Calculated properties

Calculations on Li4Sr4As3P [Pm] with DFT-PBEsol yield a hole mass (harmonic mean over directions) of 0.300 m_e, a shear modulus (Hill average) of 30.85 GPa, a Young's modulus (Hill average) of 74.61 GPa, a highest zone-centre vibration of the computed cell of 364.9 cm⁻¹, an energy of mixing from LiSrAs and LiSrP in the Pnma structure of 2.002 meV/atom and a Poisson's ratio (Hill average) of 0.209.
With DFT-PBEsol, we obtain for CsRb3TeSSe4 [Cm] a hole mass (harmonic mean over directions) of 1.646 m_e and an energy of mixing from Rb4TeSSe4 and Cs4TeSSe4 in the Cm structure of -0.280 meV/atom.
Calculations on FrICl2 [R-3m] with DFT-r2SCAN yield a hole mass (harmonic mean over directions) of 1.584 m_e.
With r2SCAN+D4, we obtain for BiSbTe3 [Pmn21] a hole mass (harmonic mean over directions) of 0.478 m_e. Measurements on BiSbTe3 (R-3m) find a hole mass of 0.14 m_e (single crystal, cyclotron mass, p-type metallic sample, Shubnikov-de Haas oscillations).